Crystal, System, Functional, Remark, Fermi contact term of the ⁶⁹Ga nucleus [MHz], Smallest-magnitude principal value of the ⁶⁹Ga hyperfine tensor [MHz], ⁶⁹Ga hyperfine principal value (intermediate in magnitude) [MHz], Principal ⁶⁹Ga HFCC (largest in magnitude) [MHz]
amorphous gallium-zinc oxide (5:1 Ga:Zn), "Ga atom (neighbours O at 1.80, 1.81 and 1.86 Å; nearest metal Ga at 2.62 Å; 1.92 Å from the defect) with the most spin in its sphere at an O vacancy holding one H (charge 0; as H on metal; the missing O was bonded to 2 Ga and 1 Zn; nearest metals Ga at 1.6 Å, Ga at 1.9 Å, Zn at 2.3 Å, Ga at 3.0 Å and Ga at 3.3 Å)", r²SCAN, not checked against measurements; a learned potential made the glass; this method's Ga and In couplings were 30 to 70% too small in two measured radicals; the isotropic part lacks core polarization; this form is never the stable one in HSE06, 1397, 1328, 1331, 1530